Crystal	Symmetry	Method	Result
Y2Fe2Ga	Immm	DFT-PBEsol	average DOS within approximately ±0.2 eV of the Fermi level 0.915 states/eV per atom; spin polarization near the Fermi level -14.68 %; G_VRH 37.26 GPa; VRH Young's modulus 98.98 GPa; largest single-site spin moment (m_max) 1.120 μB; VRH Poisson's ratio 0.328
Ca3 Mg1	P-6m2	DFT (LDA)	average DOS within approximately ±0.2 eV of the Fermi level 1.197 states/eV per atom